## AgFeS2O8 (C2/m, #12), Mn_Fe center, 1 in 4
DFT-PBEsol results
remark: not the ground state
substitution energy: -0.86 eV

## FeCu3O6 (Cmmm, #65), F_O center (4-fold site), 1 in 18
vdW-DF-cx results
remark: not the ground state
D(E) averaged from about 0.4 eV below to about 0.4 eV above E_F: 0.586 states/eV per atom
spin polarization near the Fermi level: 16.82 %
total spin moment per cell: 8.453 Bohr magnetons
highest spin moment of any atom: 3.686 Bohr magnetons

## MgHgSe2 (P1, #1), Sb_Hg center (site 1 of 2), 1 in 8
BLYP results
remark: doubtful: it includes the strain energy of another functional's geometry
substitution energy: 1.26 eV

## Ba2SrB2O6 (C2/m, #12)
DFT (r2SCAN) results
conduction-band effective mass: 0.65 m_0